Calculated properties

At the r²SCAN-D4//ωB97X-D3(BJ) level, the gas-phase protolysis HfF4 + PH3 → Hf(PH2)F3 + HF (remark: the same calculation in ωB97M-V missed its lab check on activation energies; the saddle lies below the separated products) shows a ΔH‡(298 K) relative to separated reactants on the singlet surface of 123.2 kJ/mol.